Calculated properties

Task: estimate the transition-state theory on optB88-vdW//r2SCAN+rVV10 result for the reaction SiPh(OMe)3 → SiPh(OMe)2* + OMe* (SiPh(OMe)3 = trimethoxy(phenyl)silane) on bare Cu(111) (1.48 nm² cell, gas at 10 Pa) (remark: r2SCAN+rVV10 missed its lab check on sticking probabilities).
Answer: log10 of the rate constant of the reaction from the adsorbed state in s⁻¹ (250 °C) 2.0

Task: estimate the B3LYP-D4/C-PCM with no outer waters result for the aqueous [Ce(HO2)(OH)(H2O)5]⁺ ion (distorted dodecahedral, doublet, ligand bound by 1 O and 1 OH, protonated at coordinated O; ligand, in any protonation state: peroxide).
Answer: bond length from Ce to the ligand's O 2.371 Å, bond length from Ce to the ligand's OH 2.625 Å, bond length from Ce to hydroxide 2.241 Å, shortest bond length from Ce to water 2.619 Å and longest bond length from Ce to water 2.638 Å

Task: estimate the ωB97M-V without VV10//ωB97X-D3(BJ) result for gaseous Al(iPr)Cl (name: chloro(isopropyl)aluminium) (remark: not checked against measurements).
Answer: mean static electronic polarizability 13.5 Å³

Q: What does transition-state theory on r2SCAN+rVV10 give for the reaction HfCp(NMe2)3 → Hf(C5H5)(NMe2)2* + NMe2* (HfCp(NMe2)3 = (cyclopentadienyl)tris(dimethylamido)hafnium) at a full inhibitor layer of 1,3-dimethylimidazol-2-ylidene (bound by IMe → C5H7N2* + ½ H2; 3.8 per nm²), less one molecule per cell, on bare Ru(0001) (1.57 nm² cell, gas at 10 Pa) (remark: not checked against measurements; a product has no bond to the surface, and might desorb; the product can fall back, so it assumes a further step that takes 1 s; with estimated vibrations)?
A: The log10 of the net rate per site in s⁻¹, ignoring competing reactions (150 °C) is -27.2, the log10 of the net rate per site in s⁻¹, ignoring competing reactions (250 °C) is -25.8 and the log10 of the net rate per site in s⁻¹, ignoring competing reactions (350 °C) is -24.9.

Task: estimate the LAK on r2SCAN geometries result for an O atom (bonded to 1 In, 1 Ga and 1 Zn; to 1 In, 1 Ga and 2 Zn without the defect; 3.30 Å from the defect) at interstitial H (charge +1; as a hydroxyl; nearest metals In at 2.5 Å, Ga at 2.7 Å, In at 2.7 Å, In at 2.9 Å and Ga at 2.9 Å) in amorphous In-Ga-Zn oxide (In:Ga:Zn = 2:1:2) (remark: such values missed their lab check; a learned potential made the glass).
Answer: quadrupole coupling C_Q of ¹⁷O 4.65 MHz

Task: estimate the B3LYP-D4/C-PCM result for the second transition state in the aqueous oxidation of the Si-H bond of Si(SiH3)(NH2)(OH)-H (a cluster model of silicon with nitrogen) by HO2⁻ (3 further explicit waters, etchant at 1 mol/L, multistep oxidation; at this point: H-O forms, Si-H breaks, O-O breaks and H transfer).
Answer: Si-H distance (bond to the leaving group) 1.622 Å and magnitude of the imaginary frequency 632 cm-1

Q: What does HSE06 on r2SCAN geometries give for a Ga atom (neighbours O at 1.83, 1.85, 1.86 and 1.94 Å; nearest metal Zn at 2.87 Å; 4.58 Å from the defect) at an O vacancy (charge +1; the missing O was bonded to 1 In, 1 Ga and 2 Zn; nearest metals Zn at 1.8 Å, Ga at 1.9 Å, In at 2.2 Å, Zn at 2.4 Å and In at 3.4 Å) in amorphous In-Ga-Zn-O (In:Ga:Zn = 1:1:2) (remark: not checked against measurements; a learned potential made the glass; it may ionize in a larger cell; this method's Ga and In couplings were 30 to 70% too small in two measured radicals; the isotropic part lacks core polarization; this form is never the stable one in HSE06)?
A: The isotropic ⁶⁹Ga hyperfine coupling is 102 MHz, the principal ⁶⁹Ga hyperfine value (smallest in size) is 99.0 MHz, the principal ⁶⁹Ga hyperfine value (middle in size) is 99.0 MHz and the principal ⁶⁹Ga hyperfine value (largest in size) is 107 MHz.

Task: estimate the transition-state theory on optB88-vdW//r2SCAN+rVV10 result for bis(ethylcyclopentadienyl)ruthenium adsorbed on a full inhibitor layer of (dimethylamino)trimethylsilane (bound by SiMe3(NMe2) + H* → SiC3H9* + C2H7N; 2.5 per nm²) on amorphous HfO2 with 6.7 OH per 100 Å² of surface (1.19 nm² surface unit cell, gas-phase pressure of 10 Pa) (remark: not checked against measurements; one patch of a glass that a learned potential made; with estimated vibrations).
Answer: log10 of the equilibrium fractional coverage by the intact molecule, ignoring reactions (250 °C) -4.0

Q: What does RPBE on r2SCAN+rVV10 geometries give for Mn adatom on freestanding h-BN monolayer with one B vacancy and 3 O substituents on its rim (remark: the same calculation in r2SCAN+rVV10 missed its lab check)?
A: The binding energy (at its deepest site, against the free atom, positive if bound) is -0.24 eV, the energy relative to the free atom (at the transition state for passing through) is 2.46 eV, the energy relative to an adatom on the pristine sheet (at its deepest site) is 0.17 eV and the energy relative to an adatom on the pristine sheet (at the transition state for passing through) is 2.39 eV.

Task: estimate the rev-vdW-DF2//r2SCAN+rVV10 result for N adsorbed on Si(100)-(2×1):F, one F per dimer atom (0.85 adsorbates per nm²) (remark: not checked against measurements; the gap nearly closes, so it's sensitive to the cell and method; a bond of the surface opens).
Answer: adsorption energy (negative if bound) -5.57 eV and adsorption energy (against half a free N2 molecule) -0.41 eV

Q: What does PBEsol give for antipolar orthorhombic (Pbca) Hf0.5Zr0.5O2 with La on 12.5% of the cation sites, Ce on 6.25% of the cation sites and compensating vacancies on 3.12% of the O sites (stress-free, one quasi-random Hf13Zr13La4Ce2O62 cell) (remark: not checked against measurements; the polar phase is strongly distorted; the antipolar phase is strongly distorted)?
A: The energy relative to the polar Pca21 phase is 4.5 meV per formula unit.

Task: estimate the r2SCAN on HSE06 geometries result for an As_Al center in wurtzite AlN (charge +1, spin 1/2, about Cs symmetry, nucleus: Al with 4 N at 1.88 to 1.90 Å, 7.71 Å from the atom with the most spin, mean of 2 alike) (remark: this charge is never the stable one).
Answer: quadrupole coupling eQVzz/h of ²⁷Al 1.73 MHz and net spin on the atom (in its Voronoi cell) 0.002 electrons

Task: estimate the rev-vdW-DF2 result for SiH3OC(CH3)(CHC(CH3)(O)) adsorbed on Si-terminated IrSi(011) (axes b < a < c) (remark: this method missed its lab check; a lower, chelated state may have been missed).
Answer: adsorption energy (negative if bound) -1.82 eV and formation energy (against CH4(g), H2O(g), SiH4(g) and H2(g)) 3.33 eV

Task: estimate the PBEsol on rescaled r2SCAN geometries result for a free-standing wire, 1.72 nm across and running along [001], of CuAl2 in I4/mcm (wire stoichiometry Al52Cu26, 78 atoms in the 1D unit cell) (remark: this method missed its lab check on elements' work functions).
Answer: work function 4.43 eV

Task: estimate the LAK + Boltzmann transport result for D022 Al3Ti(112) under a thin melt-quenched SiO2 layer (layer of 38 atoms per nm², mean of 2 samples, 110 Å² surface cell) (remark: the same calculation in r2SCAN missed its lab check on pure metals; a learned potential made the layer).
Answer: diffuseness 1 - p of electron scattering (share of drift momentum lost, 0 if specular) 0.915, added resistivity times thickness per surface of a thick film (averaged over current directions) 23.11 μΩ cm nm, added resistivity times thickness per surface of a thick film (current along [11-1]) 27.67 μΩ cm nm and added resistivity times thickness per surface of a thick film (current along [1-10]) 18.56 μΩ cm nm

Q: What does rev-vdW-DF2//r2SCAN+rVV10 give for the reaction [C4H7O2]* + Hf(NMe2)4 → NMe2* + [C4H7O2]Hf(NMe2)3 (Hf(NMe2)4 = tetrakis(dimethylamido)hafnium) at a full inhibitor layer of butanoic acid (bound by nPrCOOH + OH* → C4H7O2* + H2O; 3.4 per nm²) on amorphous SiO2 with 4.1 OH per 100 Å² of surface (1.45 nm² supercell) (remark: not checked against measurements; an unconfirmed saddle; one patch of a glass that a learned potential made; the slab has a lower form)?
A: The transition-state energy (relative to the separated reactants) is 0.85 eV and the activation barrier (from the adsorbed state) is 1.60 eV.

Task: estimate the rev-vdW-DF2//r2SCAN+rVV10 result for SiMe3(OEt) adsorbed on amorphous Al2O3 with 7.2 OH per nm² (coverage 0.90 per nm², intact) (remark: not checked against measurements; one small patch, and a learned potential made the glass; the surface is metastable, as it has a lower form).
Answer: adsorption energy (negative if bound) -1.06 eV

Q: What does r2SCAN + a Boltzmann size-effect model give for L12 NbZn3 ((001) surface orientation, in-plane transport direction orthogonal to [100], no grain boundaries, purely diffuse surface scattering) (remark: not checked against measurements; its bulk resistivity comes from a calculation that missed its lab check)?
A: The square-wire resistivity at 295 K (5 nm wide) is 44.2 μΩ cm, the square-wire resistivity at 295 K (10 nm wide) is 27.7 μΩ cm and the square-wire resistivity at 295 K (20 nm wide) is 19.2 μΩ cm.

Q: What does r2SCAN-D4/SMD//B3LYP-D4 with no outer waters give for the aqueous equilibrium [MoO2F2(OH)]⁻ + HF ⇌ [MoO2F3(H2O)]⁻ (remark: not checked against measurements, and ωB97M-V/SMD's mean absolute error on binding constants is 8.1 log units)?
A: The log10 of the equilibrium constant at 25 °C is 6.6.

Task: estimate the LAK on r2SCAN geometries result for a Zn atom (bonded to 4 O at 1.89 to 2.04 Å) in amorphous InGaZnO4 (cooled at 3 K/ps) (defect-free, quenched sample 4) (remark: such values missed their lab check; a learned potential made the glass).
Answer: quadrupole coupling C_Q of ⁶⁷Zn 20.3 MHz

Task: estimate the transition-state theory on r2SCAN+rVV10 result for the reaction SiH3Cl(g) → SiH2Cl* + H* (dissociative adsorption) at the two atoms of one dimer (bare Ge and bare Ge) on otherwise H-terminated Ge(001)-(2×1) (2.56 nm² surface cell) (remark: this method missed its lab check on barriers).
Answer: log10 of the rate of crossing the barrier in s⁻¹ (from the gas at 1 Torr, per free site, 300 °C) 1.6, log10 of the rate of crossing the barrier in s⁻¹ (from the gas at 1 Torr, per free site, 400 °C) 1.7, log10 of the rate of crossing the barrier in s⁻¹ (from the gas at 1 Torr, per free site, 500 °C) 1.7, log10 of the rate constant of crossing the barrier in s⁻¹ (from the adsorbed state, 300 °C) 8.7, log10 of the rate constant of crossing the barrier in s⁻¹ (from the adsorbed state, 400 °C) 9.1 and log10 of the rate constant of crossing the barrier in s⁻¹ (from the adsorbed state, 500 °C) 9.5

Q: What does ωB97M-V/SMD//B3LYP-D4 give for Si-O bond breaking (Sn silicate cluster: Si(OH)3-OSn(OH)3, attacking species: H2O, solvent: water) (3 additional explicit water molecules, pure water, associative pathway, not the lowest one found) (remark: this method missed its lab check; the metal has fewer neighbors than in many solids, so may react far more easily than its film; the metal may hold too few waters; forms with a further bridge, which can be much lower, were left out)?
A: The Gibbs energy barrier at 25 °C (largest rise from the reactants or any minimum reached first) is 65.8 kJ/mol.

Q: What does r2SCAN-D4/SMD//B3LYP-D4 with 12 explicit outer waters give for the reaction of [TiO(OH)4]²⁻ with C4H6O6 in water to give [Ti(C4H3O6)(OH)3(H2O)]²⁻ and H2O (ligand, in any protonation state: L-tartrate) (remark: not checked against measurements, and ωB97M-V/SMD's mean absolute error on binding constants is 1.8 log units)?
A: The log10 of the equilibrium constant at 25 °C is 18.4.

Task: estimate the rev-vdW-DF2 result for one boron atom incorporated on the ruthenium sublattice of RuAl at 1.3 Å below the aluminum-terminated (100) face (optimized geometry has B off its nominal site).
Answer: height of B above the clean surface's top atoms -2.00 Å, displacement of B from the lattice site 0.87 Å, distance from B to the nearest Al 2.14 Å, distance from B to the nearest Ru 2.16 Å, Bader charge of B -0.95 e and largest displacement of a host atom 0.29 Å

Q: What does HISS + transition-state theory with r2SCAN prefactors give for V_O in amorphous In-Ga-Zn-O (In:Ga:Zn = 1:1:4 at. ratio) (model 1 (156 atoms/cell)) (remark: a learned potential made the glass; not checked against measurements)?
A: The log10 of the defect's diffusivity in cm²/s (charge +2, at 100 °C) is -26.8, the log10 of the defect's diffusivity in cm²/s (charge +2, at 200 °C) is -21.5, the log10 of the defect's diffusivity in cm²/s (charge +2, at 300 °C) is -18.0 and the log10 of the defect's diffusivity in cm²/s (charge +2, at 400 °C) is -15.6.

Q: What does PBEsol give for the Σ3 (111)[1-10] symmetric tilt grain boundary in fcc Ir (pulled along its normal at 0 K with the lateral lattice held, 12-site bicrystal 2.7 Å across at its narrowest with boundaries 13 Å apart, 450 eV cutoff, strain counted from the clean bicrystal's length, tension positive) (remark: not fully relaxed)?
A: The normal stress (at 12.75% strain) is 20.9 GPa, the normal stress (at 13.5% strain) is 28.2 GPa and the normal stress (at 15% strain) is 30.0 GPa.

Task: estimate the r2SCAN-D4//PBE0-D3(BJ) result for the gas-phase reaction ZnCl(NEtMe) → ZnHCl + MeN=CHMe (remark: not checked against measurements).
Answer: activation enthalpy at 298 K (one step) 160.4 kJ/mol

Task: estimate the LAK on r2SCAN geometries result for a Ga atom (bonded to 4 O; 3.25 Å from the defect) at interstitial H (charge -1; as H on metal; nearest metals Ga at 1.7 Å, Ga at 1.8 Å, Ga at 3.2 Å, Ga at 3.3 Å and Ga at 3.6 Å) in a-GaZnO (Ga:Zn = 2:1) (remark: such values missed their lab check; a learned potential made the glass; usually not the lowest form at this charge; includes a lasting rearrangement of the glass).
Answer: quadrupole coupling C_Q of ⁷¹Ga 23.7 MHz

Task: estimate the a collision-limit estimate on ωB97M(2)//PBE0-D3(BJ) result for the gas-phase reaction GeMe(OH)3 → Ge(OH)3 + Me (remark: not checked against measurements).
Answer: log10 of an upper bound on the high-pressure rate constant in s⁻¹ (200 °C) -19.8, log10 of an upper bound on the high-pressure rate constant in s⁻¹ (300 °C) -13.1 and log10 of an upper bound on the high-pressure rate constant in s⁻¹ (400 °C) -8.4

Q: What does LAK on r2SCAN geometries give for an O atom (bonded to 1 In, 2 Ga and 1 Zn; 2.99 Å from the defect) at an O vacancy holding one H (charge -1; as H on metal; the missing O was bonded to 1 Ga and 2 Zn; nearest metals Ga at 1.5 Å, Zn at 1.7 Å, Zn at 1.8 Å, Zn at 2.7 Å and Ga at 3.3 Å) in amorphous In-Ga-Zn-O (In:Ga:Zn = 1:3:6) (remark: such values missed their lab check; a learned potential made the glass; metals trap two of the electrons, and in HSE06 such forms are almost never as stable as charge +1)?
A: The quadrupole coupling C_Q of ¹⁷O is 3.58 MHz.

Task: estimate the r2SCAN on r2SCAN+rVV10 geometries result for Yb in place of Al at the 180° domain wall on (21-30) in wurtzite AlN (an IDB* with a kink every 2½ cells, whose step moves those kinks, charge 0, one defect per 82 Å² of wall) (remark: not checked against measurements).
Answer: barrier for the wall to step through the defect (easier direction) 0.823 eV, barrier for the wall to step through the defect (harder direction) 0.849 eV, highest overall climb for the wall to pass the defect (easier direction) 1.148 eV, highest overall climb for the wall to pass the defect (harder direction) 1.164 eV and barrier for the same area of wall without the defect 1.027 eV

Task: estimate the harmonic transition-state theory on r2SCAN+rVV10//rev-vdW-DF2 result for Ti(NH)Cl* → Ti(NH)* + Cl* on N/Ti-terminated TiN(100) (remark: the same calculation in rev-vdW-DF2 missed its lab check on barriers).
Answer: log10 of the forward rate constant in s⁻¹ (200 °C) -3.6, log10 of the forward rate constant in s⁻¹ (300 °C) -0.7, log10 of the forward rate constant in s⁻¹ (400 °C) 1.3 and log10 of the backward rate constant in s⁻¹ (300 °C, per site at unit coverages) 11.8